Crystal, Space group, Theory, Remark, Maximum zone-center phonon frequency (no LO-TO splitting) [cm^-1]
NaKO, #129, r2SCAN+rVV10, without LO-TO splitting, 346
NH4Na2I3, Imm2, DFT-r2SCAN, without LO-TO splitting, 3437
Sc5RbTe8, #12, r2SCAN+rVV10, without LO-TO splitting, 271
Li2TiO3, Pmmn, DFT-HSE06, without LO-TO splitting, 721
HfRaSeS2, #140, r2SCAN+rVV10, without LO-TO splitting, 407
strontium gallium tantalate, #87, DFT-r2SCAN, without LO-TO splitting, 854
sodium lithium sulfate, #62, DFT-r2SCAN, without LO-TO splitting, 1186
CuPaCl6, R-3, DFT-r2SCAN, without LO-TO splitting, 330